formula & system & theory & remark & solute segregation energy to the lowest-energy site from a substitutional site in bulk Cu (negative if bound) [eV] \\
\hline
Sc at the Cu(111)/β-Si3N4(0001) coincidence interface & solute coverage 1 atom per 0.50 nm², 9:1 coincidence cell, 0° rotation, Si3N4 strained -0.3% and -0.3% & RPBE & not checked against measurements; an idealized interface, with no sites tried inside the Si3N4 & -1.45 \\